{"formula": "Pca2₁ Hf₀.₅Zr₀.₅O₂ with Ba on 3.12% and Ta on 6.25% of the cation sites", "case": "stress-free, one quasi-random Zr15Hf14Ta2BaO64 cell, uniform polarization reversal through the tetragonal structure", "xc": "DFT (r2SCAN)", "remark": "not checked against measurements; the band's highest image may be no saddle", "energy barrier for polarization reversal [meV per formula unit]": 52.5}
{"formula": "polar orthorhombic HfO₂ with Ti substituting for 12.5% of the cations", "case": "(001) film at -2% biaxial strain, one quasi-random Hf28Ti4O64 cell, uniform polarization reversal through the tetragonal structure", "xc": "r2SCAN+rVV10", "remark": "not checked against measurements; the tetragonal structure is distorted", "energy barrier for polarization reversal [meV per formula unit]": 97.2, "E_reversed − E_initial (dopants fixed in place) [meV per formula unit]": 1.9, "ferroelectric polarization P_s along c, half of the total reversal 2P_s [μC/cm²]": 62.9}
{"formula": "ZrO₂ (polar orthorhombic, No. 29) doped with Al on 6.25% of cation sites and Cl on 3.12% of anion sites", "case": "stress-free, one quasi-random Zr30Al2O62Cl2 cell, lowest unconstrained path found for polarization reversal in 32 formula units", "xc": "DFT (PBEsol)", "remark": "not checked against measurements", "energy barrier for polarization reversal [meV per formula unit]": 50.6}
{"formula": "polar orthorhombic (Pca21) Hf0.5Zr0.5O2 with Al on 3.12% of the cation sites, Gd on 3.12% of the cation sites and compensating vacancies on 1.56% of the O sites", "case": "stress-free, one quasi-random Hf15Zr15AlGdO63 cell, uniform polarization reversal with the polar and spacer layers swapping roles", "xc": "DFT (r2SCAN)", "remark": "not checked against measurements; another path to the same state is lower", "energy barrier for polarization reversal [meV per formula unit]": 64.7}
{"formula": "polar orthorhombic (Pca21) Hf₀.₅Zr₀.₅O₂ with Zn on 3.12% of the cation sites and compensating vacancies on 1.56% of the O sites", "case": "(111) film at +2% biaxial strain, one quasi-random Zr16Hf15ZnO63 cell, uniform polarization reversal with the polar and spacer layers swapping roles", "xc": "DFT (PBEsol)", "remark": "not checked against measurements; another path to the same state is lower", "energy barrier for polarization reversal [meV per formula unit]": 65.0}
{"formula": "polar orthorhombic (Pca21) Hf₀.₅Zr₀.₅O₂ with Ca on 6.25% of the cation sites and compensating vacancies on 3.12% of the O sites", "case": "(001) film at -2% biaxial strain, one quasi-random Hf15Zr15Ca2O62 cell, lowest unconstrained path found for polarization reversal in 32 formula units", "xc": "DFT-LDA", "remark": "not checked against measurements; the path passes a structure below both polar states", "energy barrier for polarization reversal [meV per formula unit]": 19.2}
{"formula": "polar orthorhombic (Pca21) HfO₂ with Gd on 6.25% of the cation sites and compensating vacancies on 1.56% of the O sites", "case": "(111) film at 0% biaxial strain, one quasi-random Hf30Gd2O63 cell, uniform polarization reversal with oxygen crossing the cation planes, through Pbcm", "xc": "DFT-LDA", "remark": "not checked against measurements", "energy barrier for polarization reversal [meV per formula unit]": 159.4, "E_reversed − E_initial (dopants fixed in place) [meV per formula unit]": 3.3, "ferroelectric polarization P_s along c, half of the total reversal 2P_s [μC/cm²]": 66.8}
{"formula": "wurtzite-structure AlN containing 16.7 at.% calcium and 16.7 at.% hafnium relative to total cations", "case": "(0001) film at +1% biaxial strain, one quasi-random Al32Ca8Hf8N48 cell, lowest unconstrained path found for polarization reversal in 48 formula units", "xc": "DFT (PBEsol)", "remark": "not checked against measurements", "energy barrier for polarization reversal [meV per formula unit]": 42.3}
{"formula": "polar orthorhombic (Pca21) ZrO2 with V on 3.12% of the cation sites and N on 1.56% of the anion sites", "case": "stress-free, one quasi-random Zr31VO63N cell, uniform polarization reversal through the tetragonal structure", "xc": "DFT (PBEsol)", "remark": "not checked against measurements", "energy barrier for polarization reversal [meV per formula unit]": 38.6, "E_reversed − E_initial (dopants fixed in place) [meV per formula unit]": 2.2, "ferroelectric polarization P_s along c, half of the total reversal 2P_s [μC/cm²]": 51.8}
{"formula": "wurtzite GaN with Zn on 8.33% of the cation sites and Hf on 8.33% of the cation sites", "case": "(0001) film at +2% biaxial strain, one quasi-random Ga40Zn4Hf4N48 cell, lowest unconstrained path found for polarization reversal in 48 formula units", "xc": "HSE06 on r2SCAN+rVV10 geometries", "remark": "not checked against measurements; a harder search found a lower structure", "energy barrier for polarization reversal [meV per formula unit]": 93.0}
{"formula": "polar orthorhombic (Pca21) Hf₀.₅Zr₀.₅O₂", "case": "(011) film at -2% biaxial strain, one quasi-random Hf16Zr16O64 cell, lowest unconstrained path found for polarization reversal in 32 formula units", "xc": "r2SCAN+rVV10", "remark": "not checked against measurements; the path passes a structure below both polar states", "energy barrier for polarization reversal [meV per formula unit]": 21.9}
{"formula": "Pca2₁ ZrO₂ with Ca on 6.25% and Ta on 12.5% of the cation sites", "case": "stress-free, one quasi-random Zr26Ta4Ca2O64 cell, uniform polarization reversal with the polar and spacer layers swapping roles", "xc": "DFT (r2SCAN)", "remark": "not checked against measurements; the saddle didn't fully converge; another path to the same state is lower", "energy barrier for polarization reversal [meV per formula unit]": 50.0}
{"formula": "polar orthorhombic Hf₀.₅Zr₀.₅O₂ with Ce substituting for 12.5% of the cations", "case": "(111) film at 0% biaxial strain, one quasi-random Hf14Zr14Ce4O64 cell, uniform polarization reversal with oxygen crossing the cation planes, through Pbcm", "xc": "DFT (PBEsol)", "remark": "not checked against measurements", "energy barrier for polarization reversal [meV per formula unit]": 152.3, "E_reversed − E_initial (dopants fixed in place) [meV per formula unit]": 0.1, "ferroelectric polarization P_s along c, half of the total reversal 2P_s [μC/cm²]": 71.1}
{"formula": "polar orthorhombic (Pca21) ZrO₂ with Eu on 6.25% of the cation sites and compensating vacancies on 1.56% of the O sites", "case": "stress-free, one quasi-random Zr30Eu2O63 cell, lowest unconstrained path found for polarization reversal in 32 formula units", "xc": "HSE06 on r2SCAN+rVV10 geometries", "remark": "not checked against measurements", "energy barrier for polarization reversal [meV per formula unit]": 14.3}
{"formula": "polar orthorhombic (Pca21) ZrO2", "case": "(101) film at +3% biaxial strain, uniform polarization reversal with the polar and spacer layers swapping roles", "xc": "DFT (r2SCAN)", "remark": "not checked against measurements", "energy barrier for polarization reversal [meV per formula unit]": 2.6, "ferroelectric polarization P_s along c, half of the total reversal 2P_s [μC/cm²]": 37.0}
{"formula": "polar orthorhombic (Pca21) ZrO₂ with Zn on 3.12% of the cation sites and compensating vacancies on 1.56% of the O sites", "case": "(001) film at +2% biaxial strain, one quasi-random Zr31ZnO63 cell, uniform polarization reversal with the polar and spacer layers swapping roles", "xc": "DFT (PBEsol)", "remark": "not checked against measurements", "energy barrier for polarization reversal [meV per formula unit]": 16.4, "E_reversed − E_initial (dopants fixed in place) [meV per formula unit]": 12.0, "ferroelectric polarization P_s along c, half of the total reversal 2P_s [μC/cm²]": 42.0}
{"formula": "polar orthorhombic (Pca21) HfO₂ with Lu on 6.25% of the cation sites and compensating vacancies on 1.56% of the O sites", "case": "(111) film at 0% biaxial strain, one quasi-random Hf30Lu2O63 cell, uniform polarization reversal through the tetragonal structure", "xc": "DFT-LDA", "remark": "not checked against measurements", "energy barrier for polarization reversal [meV per formula unit]": 60.6, "E_reversed − E_initial (dopants fixed in place) [meV per formula unit]": 10.3, "ferroelectric polarization P_s along c, half of the total reversal 2P_s [μC/cm²]": 52.3}
{"formula": "wurtzite Al0.75Sc0.25N with Si on 6.25% of the cation sites and compensating vacancies on 2.08% of the cation sites", "case": "(0001) film at 0% biaxial strain, one quasi-random Al32Sc12Si3N48 cell, lowest unconstrained path found for polarization reversal in 48 formula units", "xc": "DFT-LDA", "remark": "not checked against measurements", "energy barrier for polarization reversal [meV per formula unit]": 69.3}
{"formula": "Pca2₁ HfO₂:N (3.12% anion-site substitution, 1.56% of O sites vacant for charge compensation)", "case": "(001) film at 0% biaxial strain, Hf32O61N2 cell, uniform polarization reversal with oxygen crossing the cation planes, through Pbcm", "xc": "HSE06 on r2SCAN+rVV10 geometries", "remark": "not checked against measurements", "energy barrier for polarization reversal [meV per formula unit]": 209.5}
{"formula": "wurtzite AlN with Hf on 6.25% of the cation sites and compensating vacancies on 2.08% of the cation sites", "case": "(0001) film at -1% biaxial strain, one quasi-random Al44Hf3N48 cell, uniform polarization reversal through the layered hexagonal structure", "xc": "DFT-LDA", "remark": "not checked against measurements", "energy barrier for polarization reversal [meV per formula unit]": 396.2, "E_reversed − E_initial (dopants fixed in place) [meV per formula unit]": 2.9, "ferroelectric polarization P_s along c, half of the total reversal 2P_s [μC/cm²]": 134.3}
{"formula": "wurtzite-structure AlN containing 8.33 at.% magnesium and 8.33 at.% hafnium relative to total cations", "case": "(0001) film at +1% biaxial strain, one quasi-random Al40Mg4Hf4N48 cell, lowest unconstrained path found for polarization reversal in 48 formula units", "xc": "DFT (r2SCAN)", "remark": "not checked against measurements", "energy barrier for polarization reversal [meV per formula unit]": 74.5}
{"formula": "AlN (wurtzite, overall cation-site occupancy: Mg 12.5%, Zr 12.5%, dopants in full columns along c)", "case": "stress-free, Al36Mg6Zr6N48 cell, uniform polarization reversal through the layered hexagonal structure", "xc": "DFT-LDA", "remark": "not checked against measurements", "energy barrier for polarization reversal [meV per formula unit]": 116.8, "E_reversed − E_initial (dopants fixed in place) [meV per formula unit]": 4.3, "ferroelectric polarization P_s along c, half of the total reversal 2P_s [μC/cm²]": 115.0}
{"formula": "wurtzite-structure GaN containing 4.17 at.% lithium and 4.17 at.% niobium relative to total cations", "case": "stress-free, one quasi-random Ga44Li2Nb2N48 cell, uniform polarization reversal through the layered hexagonal structure", "xc": "DFT (r2SCAN)", "remark": "not checked against measurements", "energy barrier for polarization reversal [meV per formula unit]": 389.4, "E_reversed − E_initial (dopants fixed in place) [meV per formula unit]": 2.8, "ferroelectric polarization P_s along c, half of the total reversal 2P_s [μC/cm²]": 131.6}
{"formula": "Pca2₁ HfO₂ with Sr on 6.25% and Nb on 12.5% of the cation sites", "case": "stress-free, one quasi-random Hf26Nb4Sr2O64 cell, uniform polarization reversal with oxygen crossing the cation planes, through Pbcm", "xc": "DFT (PBEsol)", "remark": "not checked against measurements", "energy barrier for polarization reversal [meV per formula unit]": 147.6, "E_reversed − E_initial (dopants fixed in place) [meV per formula unit]": 0.1, "ferroelectric polarization P_s along c, half of the total reversal 2P_s [μC/cm²]": 71.8}